DFT results

1. Hf-Fe-Ir compound Hf$_2$FeIr in #225: PBEsol+DMFT largest lasting moment of a d shell in the paramagnet 1.011 μB, largest instantaneous moment of a d shell 1.885 μB
2. Mg$_2$CuAs$_2$O$_8$ in #2, neutral point defect $\mathrm{v_{Mg}}$, relative to the pure elements, supercell of 26 atoms: r2SCAN (remark: doubtful) formation energy 8.97 eV
3. cesium magnesium zinc arsenide (CsMg$_2$Zn$_2$As$_3$) in #115, neutral point defect $\mathrm{As_{Mg}}$, relative to the pure elements, supercell of 32 atoms: r²SCAN+D3(BJ) formation energy 2.98 eV
4. Al3PAs2 in P63mc, (10-10) surface, 6.9 Å film: r2SCAN surface energy 0.78 J/m²
5. magnesium titanium sulfide (MgTi$_4$S$_8$) in #166, point defect $\mathrm{Cl_{S}}$ (3-fold site), sublattice concentration 1/32: r2SCAN density of states within about 0.4 eV of the Fermi level 0.501 states/eV per atom
6. Sn$_3$Sb$_2$As in #139, neutral point defect $\mathrm{v_{Sb}}$, relative to the pure elements, supercell of 30 atoms: HSE06 (remark: doubtful: it includes the strain energy of another functional's geometry) formation energy 0.84 eV
7. Ba-Ag compound Ba$_5$Ag$_3$ in #69, neutral point defect $\mathrm{He_{i}}$, periodic cell with 32 atoms: HISS density of states within about 0.4 eV of the Fermi level 0.770 states/eV per atom
8. CsTlTeSe2 in C2/m, (010) surface, 10.7 Å film: vdW-DF3-opt2 electron affinity 3.25 eV
9. Mg$_2$Hg$_2$TeSe$_3$ in #6: r2SCAN shear modulus (Hill average) 14.86 GPa, Young's modulus (Hill average) 40.24 GPa, energy of mixing from MgHgTe2 and MgHgSe2 in the Pmn21 structure 28.64 meV/atom, Poisson's ratio (Hill average) 0.353, longitudinal speed of sound in a polycrystal 3.385 km/s, transverse speed of sound in a polycrystal 1.611 km/s
10. half-Heusler TiPtGe, point defect $\mathrm{Mg_{Ti}}$, sublattice concentration 1/8: HSE06 (remark: doubtful: it includes the strain energy of another functional's geometry) substitution energy 2.06 eV
11. cobalt palladium nickel silicide (CoPdNiSi$_6$) in #156: vdW-DF3-opt2 (remark: doubtful) density of states within about 0.4 eV of the Fermi level 0.213 states/eV per atom
12. tantalum niobium vanadium carbide (Ta$_3$Nb$_2$VC$_6$) in #12, (010) facet, 9.3 Å thick film: r²SCAN+SOC (remark: doubtful: it includes the strain energy of another functional's geometry) surface energy 3.31 J/m²
13. CaLa2RhS2O4 in P-1: PBEsol (remark: doubtful: the cell and its end members may not have kept one structure) energy of mixing from CaLa2RhO6 and CaLa2RhS6 in the R-3 structure 11.35 meV/atom
14. La-Co-Bi compound La$_3$CoBi in #140: HSE06 density of states within about 0.2 eV of the Fermi level 0.438 states/eV per atom
15. Ta3NbRu12 in Im-3m: HSE06 bulk modulus 312 GPa
16. Ti$_2$InN MAX phase: N12 density of states within about 0.4 eV of the Fermi level 0.581 states/eV per atom
17. Ca-Au-Sn compound Ca$_3$Au$_4$Sn in #166, point defect $\mathrm{In_{Au}}$ (14-fold site), sublattice concentration 1/16: r²SCAN+SOC (remark: doubtful: it includes the strain energy of another functional's geometry) substitution energy 0.60 eV
18. barium tungstate (BaWO$_4$) in #15, point defect $\mathrm{Si_{O}}$, sublattice concentration 1/16: r2SCAN (remark: doubtful: the cells may differ in a second way, such as a distortion that only some of them made, so their differences needn't come from the stated change) net spin moment of the cell 2 μB, largest spin moment on one atom 0.580 μB
19. MgZn2-type ScTc$_2$: HSE03 density of states within about 0.4 eV of the Fermi level 0.733 states/eV per atom
20. potassium gallium selenide (KGaSe$_2$) in #15, (001) facet, 10.7 Å thick film: HSE06 mean distance to the nearest neighbour 2.601 Å, distance between the film's outermost nuclei 9.524 Å, shortest distance between two atoms 2.246 Å
21. KPuCO$_5$ in #194, neutral point defect $\mathrm{v_{O}}$ (1-fold site), periodic cell with 48 atoms: HSE06 (remark: doubtful) computed widest gap near the Fermi level 1.691 eV
22. zirconium tantalum carbide (ZrTa$_3$C$_4$) in #47, point defect $\mathrm{Hf_{Zr}}$, sublattice concentration 1/4: r2SCAN density of states within about 0.4 eV of the Fermi level 0.305 states/eV per atom
23. dittmarite-type KH₂NiPO₅, (100) facet, 5.5 Å thick film: HSE06 computed band gap 4.31 eV
24. In3Al2P3Sb2 in Cm, Si substituting for P (site 3 of 3), 1 in 9: LDA (remark: doubtful: it includes the strain energy of another functional's geometry) substitution energy 1.51 eV